| Compound | Space group | Functional | Average electron effective mass [m_0] |
|---|---|---|---|
| I1 Ni1 O6 Sr1 | C2 | r2SCAN | 3.80 |
| Cl6 Tl1 V1 Y1 | P-31c | r²SCAN+U+rVV10 | 3.00 |